Simulation summary

Mg6Sb3As [Cm] was studied in PET-MAD-S 1.6 (machine-learned potential) (remark: doubtful: the cell and its end members may not have kept one structure), where its energy of mixing from Mg3Sb2 and Mg3As2 in the P-3m1 structure equals 15.60 meV/atom.

Within PET-MAD-S 1.6 (machine-learned potential), Mg3SbAs [C2/m] (remark: doubtful: the cell and its end members may not have kept one structure) is found to have an energy of mixing from Mg3Sb2 and Mg3As2 in the P-3m1 structure of 21.80 meV/atom.